{"compound": "Ac4O5Te(0001)", "space_group": "P-3m1", "method": "r2SCAN", "surface energy σ [J/m2]": 0.74}